{"formula": "CrVZrN3", "sg": "P3m1", "case": "+1.5% biaxial strain in the (0001) plane, other dimensions held", "xc": "DFT (PBEsol)", "mean distance to the nearest neighbour [Å]": 2.107, "shortest distance from V to its first shell of neighbours [Å]": 2.080, "longest distance from V to its first shell of neighbours [Å]": 2.145}
{"formula": "cubic titanium silicide (Ti3Si)", "sg": "Fm-3m, No. 225", "xc": "hybrid DFT (HSE06)", "computed band gap [eV]": 0.00}
{"formula": "monoclinic C8H18N2Te4", "sg": "C2/m, No. 12", "xc": "HSE06+D3", "volume [Å³/atom]": 13.9}
{"formula": "fergusonite GdNbO4", "case": "+3% biaxial strain parallel to (001)", "xc": "mBEEF", "largest spin moment on one atom [μB]": 6.824}
{"formula": "MnB", "sg": "Cmcm", "case": "+1.6% biaxial strain in the (010) plane, other dimensions held", "xc": "vdW-DF2", "density of states within about 0.2 eV of the Fermi level [states/eV per atom]": 0.696, "mean Fermi velocity [10⁵ m/s]": 2.418, "spin polarisation near the Fermi level [%]": 20.76, "largest spin moment on one atom [μB]": 1.661}
{"formula": "trigonal intermetallic MnNi3Ga2", "sg": "P-3m1, No. 164", "case": "↑↑ spin arrangement", "xc": "DFT (PBEsol)", "density of states within about 0.4 eV of the Fermi level [states/eV per atom]": 0.623, "spin polarisation near the Fermi level [%]": -23.42, "largest spin moment on one atom [μB]": 3.256}
{"formula": "C5H6N2O4", "sg": "P-1", "xc": "r2SCAN+D3(BJ)", "remark": "doubtful", "electron effective mass [m_e]": 2.97}
{"formula": "tetragonal barium cobalt platinum nitride (Ba2CoPtN)", "sg": "P4/mmm, No. 123", "xc": "hybrid DFT (HSE06)", "remark": "not the ground state; doubtful", "volume [Å³/atom]": 22.5}
{"formula": "orthorhombic hafnium tantalum carbide (HfTa2C)", "sg": "Cmmm, No. 65", "case": "uniaxially strained by +1% along [100]", "xc": "DFT (PBEsol)", "density of states within about 0.2 eV of the Fermi level [states/eV per atom]": 0.486, "mean Fermi velocity [10⁵ m/s]": 4.210, "energy relative to the unstrained cell [meV/atom]": 1.506, "uniaxial stress, positive in tension [GPa]": 3.235}
{"formula": "cubic Cs2NaNF6", "sg": "Fm-3m, No. 225", "xc": "rev-vdW-DF2", "computed smallest direct gap [eV]": 2.853}
{"formula": "cubic intermetallic CoNi", "sg": "Pm-3m, No. 221", "xc": "DFT (LDA)", "remark": "doubtful: it includes the strain energy of another functional's geometry", "energy relative to the P4/nmm structure [meV/atom]": 200.2}
{"formula": "cubic magnesium manganese fluoride (MgMnF6)", "sg": "Fm-3m, No. 225", "case": "↑↑ spin arrangement", "xc": "PBEsol+U", "volume [Å³/atom]": 13.6}